First-principles data

With r2SCAN, we obtain for monoclinic NiSiAsP$_2$ in Cm, No. 8 a wavelength (dip in reflectance) of 410 nm and a reflectance (dip in reflectance) of 42 %. Calculations on tetragonal Ni$_2$TiY in P4/mmm, No. 123 with r2SCAN yield a wavelength (dip in reflectance) of 460 nm and a reflectance (dip in reflectance) of 42 %. Calculations on cubic BiRhSc in F$\bar{4}$3m, No. 216 with r2SCAN yield a wavelength (dip in reflectance) of 420 nm and a reflectance (dip in reflectance) of 42 %. With r2SCAN, we obtain for hexagonal ZnNiTa in P$\bar{6}$2m, No. 189 a wavelength (dip in reflectance) of 500 nm and a reflectance (dip in reflectance) of 53 %. With r2SCAN, we obtain for orthorhombic Pt$_3$Rh$_2$Ta$_3$ in Immm, No. 71 a wavelength (dip in reflectance) of 700 nm and a reflectance (dip in reflectance) of 55 %. With r2SCAN, we obtain for tetragonal Pd$_7$SbP$_2$ in I4/mmm, No. 139 a wavelength (dip in reflectance) of 440 nm and a reflectance (dip in reflectance) of 39 %. Calculations on tetragonal AlNiGe in P4/nmm, No. 129 with r2SCAN yield a wavelength (dip in reflectance) of 470 nm and a reflectance (dip in reflectance) of 39 %. Calculations on monoclinic Ga$_2$Ca$_4$Si$_5$ in P2/m, No. 10 with r2SCAN yield a wavelength (dip in reflectance) of 740 nm and a reflectance (dip in reflectance) of 41 %. Calculations on rhombohedral Sc$_8$CO$_4$N$_3$ in R$\bar{3}$m, No. 166 with r2SCAN yield a wavelength (dip in reflectance) of 540 nm and a reflectance (dip in reflectance) of 3 %. With r2SCAN, we obtain for Ta4ZnC3 in P63/mmc a wavelength (dip in reflectance) of 620 nm and a reflectance (dip in reflectance) of 52 %. With r2SCAN, we obtain for trigonal ordered Hf$_{0.5}$Ti$_{0.5}$Sb$_{0.5}$P$_{0.5}$ in P$\bar{3}$m1, No. 164 a wavelength (dip in reflectance) of 520 nm and a reflectance (dip in reflectance) of 43 %. Calculations on hexagonal Al$_3$ZnY$_3$Ge$_2$ in P$\bar{6}$2m, No. 189 with r2SCAN yield a wavelength (dip in reflectance) of 560 nm and a reflectance (dip in reflectance) of 53 %.